Simulation summary

According to HSE06, the YSc4N5 (1 0 0) surface in I4/m (10.8-Å-thick slab) has a theoretical Eg (direct) of 1.679 eV.
At the HSE06+D3(BJ) level, Sc2Sb2Se3Te3 in Cm shows a theoretical Eg (direct) of 1.115 eV.